* TaTiSi (P-62m): r²SCAN volumetric mass density 9.092 g/cc, mean distance to the closest neighbouring atom 2.568 Å, cell parameter a 6.767 Å, lattice parameter c 3.549 Å, average nearest-neighbor distance at the 11-coordinate Ta site 2.858 Å
* Co2FeSi (Fm-3m), -1.2% strain applied along the [001] axis: r²SCAN volumetric mass density 7.663 g/cc, mean distance to the closest neighbouring atom 2.422 Å, smallest first-neighbour distance of silicon 2.422 Å, longest Si–neighbour distance in the first coordination sphere 2.422 Å, mean transverse strain ε_trans 0.402 %